| Formula | Space group | System | Theory | E<sub>vac</sub> − E<sub>VBM</sub> [eV] |
|---|---|---|---|---|
| AgBSe2 | - | (110) film, about 8 Å thick (on the ordered crystal's own axes) | r2SCAN | 5.54 |
| H2 Hf1 Se2 | No. 12 | (010) surface plane, 11.4 Å thick film | r2SCAN | 5.91 |